YAlSi2 (#164)
functional: PBEsol
remark: without LO-TO splitting
maximum zone-center phonon frequency (no LO-TO splitting): 396 cm^-1

Zr3Zn (#221)
functional: PBEsol
volume per atom: 19.7 Å³ per atom